First-principles data

Li2BeO2 (P21/c); r2SCAN meta-GGA; bulk modulus: 84 GPa